Computed values

Formula; Symmetry; System; Method; Remark; Result
reaction Co(Me-amd)2* → Co(CH3NC(CH2)NCH3)(Me-amd)* + H* on Si-terminated CoSi2(111) precovered with 2.7 N(CH3)2 per nm²; -; 1.49 nm² cell, Me-amd: N,N'-dimethylacetamidinate; harmonic transition-state theory on rev-vdW-DF2; "this method missed its lab check on clean surfaces' barriers; an adsorbed state may be short-lived; may be too fast, as any rise to the separated fragments isn't counted"; "log10 kf(200 °C) in s⁻¹ 6.8; log10 kf(300 °C) in s⁻¹ 7.9; log10 kf(400 °C) in s⁻¹ 8.6"
ZrSiO4; I41/amd; P on Si's site next to P on Si's site, in its lowest form at each charge; r2SCAN; "the pair may not be bound; not checked against measurements"; "algebraically smallest eigenvalue of Pij, the elastic dipole tensor, in the -2 charge state with EF at the valence-band edge (positive if the crystal expands) 10.3 eV; intermediate principal double-force moment of the defect (elastic dipole, positive = expansive), charge -2, Fermi level at the top of the valence band 12.3 eV; largest principal elastic dipole component, q = -2, Fermi level referenced to and set at the VBM (positive sign for lattice dilation) 27.5 eV"
wurtzite BeO; P63mc; vacancy of Be, net spin 1 μB at charge -1 and 0 μB at charge -2; HISS; such barriers missed their lab check, and real ones can be far lower; Marcus hole-capture barrier, q = -2 0.38 eV
reaction Co(CO)3(NO)* → Co(CO)2(NO)* + CO* on the Al/Co termination of CoAl(110) precovered by CH3 at 4.4 per nm²; -; slab area 0.91 × 10⁻¹⁴ cm² per cell; harmonic transition-state theory on optB88-vdW//rev-vdW-DF2; "the same calculation in rev-vdW-DF2 missed its lab check on clean surfaces' barriers; the layer rearranges into a higher form than its reference, and a lower one may exist; the saddle has no imaginary mode on a rigid slab; may be too fast, as any rise to the separated fragments isn't counted; further bonds break past the saddle"; "log10 kf(200 °C) in s⁻¹ 12.4; log10 kf(300 °C) in s⁻¹ 12.4; log10 kf(400 °C) in s⁻¹ 12.5"
elementary step Al(CH3O)I2* → AlI2* + CH3O* on the Al-terminated D0₂₃-ZrAl3(110) slab; -; -; rev-vdW-DF2; this method missed its lab check; "activation barrier relative to the adsorbed reactant 0.73 eV; ETS relative to the gas-phase reactant -2.32 eV"
orthorhombic (Pca2_1) Hf0.5Zr0.5O2(111) ferroelectric capacitor with Ru(0001) electrodes at zero bias; -; 6 cation planes thick, ordered alloy, hcp Ru strained to fit the film, abrupt single-domain model, polarization counted from cubic fluorite, with Sn in place of all the outermost cations at its top interface, polarized toward the top interface; PBEsol on r2SCAN+rVV10 geometries; not checked against measurements; shift in the top-electrode electron injection barrier, referenced to the stoichiometric interface 0.16 eV
wurtzite gallium nitride; P6_3mc, No. 186; cadmium dopant on a gallium site neighboring an aluminum dopant on a gallium site (CdGa–AlGa), charge 0, spin 1/2, about Cs symmetry, nucleus: N with 3 Ga at 1.94 to 1.95 Å and 1 Cd at 2.26 Å, with the most spin; HSE06; -; p-orbital spin population in the atom's PAW sphere 0.388 electrons
non-crystalline Ga-Zn oxide of metal composition Ga:Zn = 1:2; -; "O atom (bonded to 2 Ga and 1 Zn; 2.72 Å from the defect) at an O vacancy with one H 2.1 Å away (charge +1; as H on metal; the missing O was bonded to 3 Ga; the metals nearest to the vacant site are Ga at 1.9 Å, Ga at 2.2 Å, Ga at 2.4 Å, Zn at 2.6 Å and Zn at 2.7 Å)"; r2SCAN; "such values missed their lab check; a learned potential made the glass; the sign means little, as η is near 1"; "electric quadrupole coupling constant C_Q of the O-17 nucleus 5.48 MHz; EFG asymmetry parameter η 0.93"
zirconium diboride (ZrB2); P6/mmm, No. 191; vacancy-mediated migration of gallium, substitutional on the Zr site, paired with V_Zr; optB86b-vdW on r2SCAN geometries; "not checked against measurements; activation energies built on it missed their lab check"; "Em in the (001) plane 4.64 eV; upper bound on the migration barrier for three-dimensional diffusion 8.54 eV; energy of the highest solute–vacancy exchange transition state above the lowest-energy solute–vacancy pair 4.64 eV"
c-boron nitride; -; Si_i diffusion, path: the lowest for long-range travel, charge 0; HSE06; not checked against measurements; "migration energy ΔEm 5.97 eV; migration volume (positive if pressure raises the barrier) 2.6 Å3; lowest slope of migration energy vs. tensile biaxial strain in the (001) plane among hop orientations -145 meV/%; strain derivative of the migration barrier for biaxial strain in the (001) plane (tensile positive), maximum over orientations -82 meV/%; min. dE_m/dε over orientations (uniaxial stress ∥ [110], tensile ε > 0) -499 meV/%; max. dE_m/dε over orientations (uniaxial stress ∥ [110], tensile ε > 0) 352 meV/%"
AlP (F-43m) with Mg replacing 1.56% of the Al atoms (3.8×10²⁰ cm⁻³); -; neutral dopants in a periodic supercell, undoped r2SCAN lattice parameters, without SOC; TASK on r2SCAN geometries; the same calculation in HSE06 missed its lab check; calculated dopant-induced band-gap change ΔEg between host-derived band edges -0.043 eV
Sc-substituted rutile TiO2 (24-f.u. supercell, 2 Sc_Ti, 1 oxygen vacancy); -; energetically most favorable arrangement found, stress-free (P1), referred to the ideal rutile cell with a ≤ b; LDA; not checked against measurements; "lattice parameter a 4.564 Å; lattice constant b 4.565 Å; cell parameter along the c axis 2.952 Å; formula-unit volume 30.74 Å3; maximum absolute deviation of the lattice angles α, β, γ from 90° 1.0 degrees"
amorphous SiO2 surface with 4.1 OH groups per nm²; -; band of the wag of CH2 bonded to C and N (2 modes per cell) at the reacting site after the step O-H* + SiMe3(NC4H8) → O-SiMe2(NC4H8)* + CH4, computational cell 1.5 nm² in area; r2SCAN+rVV10; "one small patch, and a learned potential made the glass; the product may have lower forms"; proportion of the band due to the named motion 68 %
non-crystalline In-Zn oxide of metal composition In:Zn = 1:5; -; "Zn atom (neighbours O at 1.81, 1.90 and 1.94 Å; nearest metal Zn at 2.70 Å; 2.26 Å from the defect) at interstitial H (charge +1; as a hydroxyl; nearest metals Zn at 2.3 Å, Zn at 2.4 Å, Zn at 2.6 Å, Zn at 2.7 Å and Zn at 2.8 Å)"; HSE06 ΔSCF on r2SCAN geometries; "not checked against measurements; a learned potential made the glass; includes a lasting rearrangement of the glass; without the cell's charged background, about 0.2 eV higher per unit of positive charge"; EB(Zn 2p) − ⟨EB(Zn 2p, defect-free film)⟩ 0.42 eV
the reaction Al(CH2CHCH2)Cl2* → AlCl2* + CH2CHCH2* on Al-terminated NiAl(100); -; -; RPBE//rev-vdW-DF2; -; "activation barrier relative to the adsorbed reactant 0.09 eV; ETS relative to the gas-phase reactant -1.84 eV"
(110) SrTiO3/CaTiO3 perovskite SL; -; 3 and 1 cation planes in turn, stress-free, space group Pnc2, pseudocubic axes a ≤ b; PBEsol on r2SCAN+rVV10 geometries; this method missed its lab check; "ε∞ along a 6.22; ε∞ (E ∥ b) 6.22; ε^∞_cc 5.92"
cubic BAs; F-43m; Be on B's site next to interstitial H, charge 0, Cs symmetry, local vibrational mode: the 2nd highest of 5, mainly a stretch of As-H; PBEsol at r2SCAN's lattice; -; harmonic wavenumber for a supercell of 64 lattice sites with single-k-point sampling 1114 cm^-1
non-crystalline As2Se3; -; one N2 molecule, at the minimum-energy site of one simulation cell, centre 3.27 Å from the closest atom of the guest-free glass, closest contact N···Se = 3.38 Å; PBE0-D3(BJ) on r2SCAN+rVV10 geometries; "not checked against measurements; a learned potential made the glass"; insertion energy (from the gas phase, negative when bound) -0.20 eV
amorphous Al2O3 on amorphous In3GaZn2O8; -; "O atom (bonded to 2 Al at 1.77 to 1.87 Å and 1 In at 2.16 Å; 2.4 Å from the defect's centre; 0.6 Å into the amorphous Al2O3 from the interface) at an O vacancy (charge 0; 0.4 Å into the amorphous Al2O3 from the interface) in a stack"; HSE06 ΔSCF; "atoms' shifts narrowly missed their lab check; one small model of the interface"; ΔEB(O 1s) referenced to the average line position inside the a-Al2O3 layer without the defect -0.04 eV
germanium vacancy (V_Ge) in the vicinity of the Ge(001)-GeO2 interface; -; 0.1 Å from interface 2 in a-GeO2, coordinated by 1 Ge and 3 O; r2SCAN; "one site in one model; one charge is only metastable; includes a wider rearrangement of the stack; not converged with the cell's size; the same calculation in HSE06 missed its lab check"; trap energy ET − EV for the +2/0 transition, referenced to the Ge valence band -0.64 eV
diamond-cubic germanium; -; interstitial hydrogen atom neighboring a substitutional sulfur impurity (H_i–S_Ge), at the measured lattice, charge +1, C3v symmetry, local vibrational mode: the 2nd highest of 3, a bend or wag of H across its bond to Ge, 2-fold degenerate; HSE06; the cell may be too small; harmonic wavenumber for a supercell of 64 lattice sites with single-k-point sampling 555 cm^-1
hafnium nitride (HfN); Fm-3m, No. 225; iron dopant on a nitrogen site (FeN); r2SCAN; -; "Fe Bader charge -2.05 e; magnetic moment on the Fe atom 0 μ_B; relaxation volume ΔV_rel 11.1 Å3; minimum Fe-Hf distance 2.31 Å"
a-In–Ga–Zn–O with cation ratio In:Ga:Zn = 5:1:3; -; "In atom (bonded to 5 O; 3.73 Å from the defect) at an O vacancy holding one H (charge -1; as H on metal; the missing O was bonded to 2 In and 2 Zn; nearest metals In at 1.7 Å, In at 2.0 Å, Zn at 2.3 Å, Zn at 2.9 Å and Ga at 3.6 Å)"; HSE06 on r2SCAN geometries; "such values missed their lab check, which had only other elements; a learned potential made the glass; it may ionize in a larger cell; metals trap two of the electrons, and in HSE06 such forms are almost never as stable as charge +1"; ¹¹⁵In nuclear quadrupole coupling constant (C_Q) 161 MHz
sapphire (aluminum oxide); -; fluorine dopant on an oxygen site neighboring a calcium dopant on an aluminum site (FO–CaAl), charge -1, spin 1/2, about C1 symmetry, nucleus: O with 4 Al at 1.86 to 2.02 Å, 2.02 Å from the atom with the most spin; HSE06; this charge is never the stable one; p-orbital spin population in the atom's PAW sphere 0.020 electrons